Simulation summary

| crystal | space group | system | theory | result |
|---|---|---|---|---|
| double perovskite MgSm2IrO6 | - | (010) facet, t_film = 8.4 Å | GGA-PBEsol | mean distance to the closest neighbouring atom 2.034 angstrom; film thickness t from the outermost nuclear positions 7.465 angstrom; shortest nearest-neighbor distance 1.919 angstrom |
| strontium iron boride SrFeB | P4/nmm, No. 129 | - | GGA-PBEsol | heat of formation -0.20 eV per atom |
| monoclinic indium vanadate | C2/m, No. 12 | substitutional Mn impurity at the In site (Mn_In) (site 2 of 2), on 1 of 4 sublattice sites | GGA-PBEsol | M_tot per cell 4 μB; largest single-site spin moment (m_max) 3.231 μB |
| Chevrel-phase YMo6S8 | R-3 | neutral S vacancy (next to 4 Mo), 30-atom cell, from the pure elements | GGA-PBEsol | formation energy E_f 3.73 eV |
| intermetallic Ca3Mg4Y2 | P-3m1, No. 164 | (10-11) facet, t_film = 12.9 Å | LDA | work function 3.18 eV |
| barium cobalt nitride Ba2CoN2 | C2/m, No. 12 | - | GGA-PBEsol | heat of formation -0.53 eV per atom |
| cobalt nickel arsenide CoNiAs | Pnma, No. 62 | - | MACE-MPA-0 (machine-learned potential) | heat of formation -0.21 eV per atom |
| intermetallic Nb3Ru4Cu | I4/mmm, No. 139 | (100) facet, t_film = 11.0 Å | HSE | electronic DOS in a window of about ±0.2 eV centered on the Fermi energy 0.402 states/eV per atom |